DFT results

| Formula | Symmetry | Case | Method | Remark | log10 Dd ∥ a (defect diffusivity in cm²/s, T = 300 °C) |
|---|---|---|---|---|---|
| Ni5Al3 | Cmmm, #65 | Ni-Al divacancy, with the a axis shorter than b | PBEsol + transition-state theory with r²SCAN vibrations | the same calculation in r2SCAN missed its lab check on diffusion in compounds; a lower path may exist | -16.2 |